Computed values

gas-phase abstraction Ru(EtCp)(dmpd) + OH → Ru(CH3C(CH2)CHC(CH2)CH2)(EtCp) + H2O, dmpd: 2,4-dimethylpentadienyl / ωB97X-D3(BJ) / ΔS‡ (298 K, 1 bar, doublet path, vs. separated reactants) -151.1 J/(mol K) / change in zero-point energy on going from the free reactants to the doublet transition state -4.5 kJ/mol
gas-phase reaction Ru(C2H5)Cp(CO) + Si(OH)3(Si(OH)3) → Ru(Si(OH)3)2(C2H5)Cp(CO), second reactant: a molecular model of an oxygen vacancy, which is an Si-Si bond; surface modeled: silica / ωB97X-D3(BJ) / activation entropy ΔS‡ at 298 K and 1 bar for the singlet pathway from isolated reactants -218.3 J/(mol K) / ZPVE term in the enthalpy barrier for the singlet channel with respect to infinitely separated reactants 10.7 kJ/mol
gas-phase reaction RuCp2 + Si(OH)(NH2)3 → Ru(OSi(NH2)3)Cp + CpH, second reactant: a molecular model of a silanol on nitride; surface modeled: silicon nitride / ωB97X-D3(BJ) (remark: another of the model's groups binds in the highest saddle, which may lie too low) / activation entropy ΔS‡ at 298 K and 1 bar for the singlet pathway from isolated reactants -179.4 J/(mol K) / ZPVE term in the enthalpy barrier for the singlet channel with respect to infinitely separated reactants -8.9 kJ/mol
gas-phase abstraction WH2Cp2 + NH2 → WHCp2 + NH3 / ωB97X-D3(BJ) / ΔS‡ (298 K, 1 bar, doublet path, vs. separated reactants) -118.9 J/(mol K) / change in zero-point energy on going from the free reactants to the doublet transition state 4.9 kJ/mol
gas-phase reaction WCl5 + Si(CH3)(OSiH3)3 → W(CH3)Cl4 + SiCl(OSiH3)3, second reactant: a molecular model of a methyl; surface modeled: a low-k organosilicate / ωB97X-D3(BJ) / ΔS‡ (298 K, 1 bar, doublet path, vs. separated reactants) -209.4 J/(mol K) / change in zero-point energy on going from the free reactants to the doublet transition state 5.3 kJ/mol
gas-phase reaction SiH(CH₃)₃ + CH₃OH → Si(CH₃)₃(OCH₃) + H₂ / ωB97X-D3(BJ) / activation entropy ΔS‡ at 298 K and 1 bar for the singlet pathway from isolated reactants -156.5 J/(mol K) / ZPVE term in the enthalpy barrier for the singlet channel with respect to infinitely separated reactants -5.5 kJ/mol
the gas-phase reaction CH3CH2SH + Si(O)(OSiH3)3 → CH2CH2SH + Si(OH)(OSiH3)3, second reactant: a molecular model of a non-bridging oxygen, which is an Si-O radical; surface modeled: silica / ωB97X-D3(BJ) / ΔS‡ (298 K, 1 bar, doublet path, vs. separated reactants) -211.1 J/(mol K) / change in zero-point energy on going from the free reactants to the doublet transition state -3.5 kJ/mol
gas-phase abstraction Ti(N(CH3)2)4 + CH3 → Ti(CH3NCH2)(N(CH3)2)3 + CH4 / ωB97X-D3(BJ) / ΔS‡ (298 K, 1 bar, doublet path, vs. separated reactants) -124.4 J/(mol K) / change in zero-point energy on going from the free reactants to the doublet transition state -2.6 kJ/mol
homogeneous gas reaction Ti(CH₃)Cl₃ + SiH₂ → Ti(SiH₂CH₃)Cl₃ (bond insertion) / ωB97X-D3(BJ) / activation entropy ΔS‡ at 298 K and 1 bar for the singlet pathway from isolated reactants -137.0 J/(mol K) / ZPVE term in the enthalpy barrier for the singlet channel with respect to infinitely separated reactants 6.6 kJ/mol
gas-phase reaction HfI4 + SiH(NH2)3 → HfHI3 + SiI(NH2)3, second reactant: a molecular model of a hydride on nitride; surface modeled: silicon nitride / ωB97X-D3(BJ) (remark: another of the model's groups binds in the highest saddle, which may lie too low) / activation entropy ΔS‡ at 298 K and 1 bar for the singlet pathway from isolated reactants -189.5 J/(mol K) / ZPVE term in the enthalpy barrier for the singlet channel with respect to infinitely separated reactants 5.6 kJ/mol
the gas-phase ligand exchange Al(CH3)2Cl + SiCl4 → Al(CH3)Cl2 + SiCl3CH3 / ωB97X-D3(BJ) / activation entropy ΔS‡ at 298 K and 1 bar for the singlet pathway from isolated reactants -188.5 J/(mol K) / ZPVE term in the enthalpy barrier for the singlet channel with respect to infinitely separated reactants 7.2 kJ/mol
the gas-phase oxidative addition Ru(cymene) + HI → RuH(cymene)I, cymene: p-cymene / ωB97X-D3(BJ) (ωB97X-V for some structures) / entropy of activation along the spin-triplet route from free reactants at 298 K (1 bar standard state) -131.5 J/(mol K) / zero-point energy contribution to the activation enthalpy relative to the separated reactants on the triplet pathway 3.1 kJ/mol